Calculated properties

Compound  Symmetry  System  Functional  Remark  net reaction energy per atom removed [eV]
bulk LaCl3  P63/m  etch reaction LaCl3(s) + 3 H2O(g) → La(OH)3(g) + 3 HCl(g)  HSE06-D3(BJ)//r2SCAN+rVV10  only r2SCAN+rVV10 has a lab check's verdict  5.80
fluorinated (110) surface of rutile SnO2 bearing 9.3 F atoms per nm²  -  reaction Sn* + 4 F* + 4 C2H6(g) → Sn vacancy + Sn(C2H5)4(g) + 4 HF(g) at a top Sn atom (originally bonded to 5 O and 1 F), 1.29 nm² supercell  RPBE//r2SCAN+rVV10  r2SCAN+rVV10 missed its lab check on which materials etch; sensitive to the slab's thickness  6.23
(111) surface of β-PbF2  -  reaction Pb* + 2 F* + HBr(g) → Pb vacancy + PbFBr(g) + HF(g) at a top Pb atom (originally bonded to 7 F), 1.35 nm² supercell  r2SCAN+rVV10  this method missed its lab check on which materials etch; may include a rearrangement of the surface; the vacancy's form may be peculiar to r2SCAN+rVV10  2.26
fluorinated monoclinic ZrO2(-111) surface at a F coverage of 18.0 nm⁻²  -  reaction Zr* + 4 F* + 3 Zn(C2H5)2(g) → Zr vacancy + ZrF(C2H5)3(g) + 3 ZnF(C2H5)(g) at a top Zr atom (originally bonded to 6 F; already out on the surface, 6.4 Å from its lattice site), restructured surface, 1.33 nm² supercell  r2SCAN+rVV10  this method missed its lab check on which materials etch; the last uptake includes an O atom's return to its site; the surface has many rebuilt forms, and lower ones may exist; the surface is metastable, as it has a lower form  6.17
(10-14) MnCl2 surface  -  reaction Mn* + 2 Cl* + NMe3(g) → Mn vacancy + MnCl2(NMe3)(g) at a top Mn atom (originally bonded to 5 Cl), 1.58 nm² supercell  RPBE//r2SCAN+rVV10  not checked against measurements  0.36
CuCl(110)  -  reaction Cu* + Cl* + H2(g) → Cu vacancy + CuH(g) + HCl(g) at a top Cu atom (originally bonded to 3 Cl), 1.60 nm² cell  ωB97M-V//r2SCAN+rVV10  r2SCAN+rVV10 missed its lab check on which materials etch; the whole slab distorted, so it may not be the real surface  3.80
bulk MgF2  P42/mnm  etch reaction MgF2(s) + H(Me2amd)(g) → MgF(Me2amd)(g) + HF(g) (Me2amd = N,N'-dimethylacetamidinate)  ωB97M-V//r2SCAN+rVV10  only r2SCAN+rVV10 has a lab check's verdict  4.13
(111) SrF2 surface  -  reaction Sr* + 2 F* + CH3COOH(g) → Sr vacancy + SrF(CH3COO)(g) + HF(g) at a top Sr atom (originally bonded to 7 F), 1.29 nm² supercell  RPBE//r2SCAN+rVV10  r2SCAN+rVV10 missed its lab check on which materials etch  4.81
fivefold site of GaF3(01-12)  -  reaction Ga* + 3 F* + Htfac(g) → Ga vacancy + GaF2(tfac)(g) + HF(g) (tfac = trifluoroacetylacetonate) at a top Ga atom (originally bonded to 5 F), 2.01 nm² supercell  rev-vdW-DF2//r2SCAN+rVV10  r2SCAN+rVV10 missed its lab check on which materials etch  2.98
bulk NiF2  P42/mnm  etch reaction NiF2(s) + HNMe2(g) → NiF(NMe2)(g) + HF(g)  HSE06-D3(BJ)//r2SCAN+rVV10  only r2SCAN+rVV10 has a lab check's verdict  3.48
(-111) HfF4 surface  -  reaction Hf* + 4 F* + HNMe2(g) → Hf vacancy + HfF3(NMe2)(g) + HF(g) at a top Hf atom (originally bonded to 6 F), 1.78 nm² supercell  HSE06-D3(BJ)//r2SCAN+rVV10  r2SCAN+rVV10 missed its lab check on which materials etch  3.83
periodic bulk crystal of CaO  Fm-3m  etch reaction CaO(s) + 2 HCl(g) + NH3(g) → CaCl2(NH3)(g) + H2O(g)  r2SCAN+rVV10  -  -0.13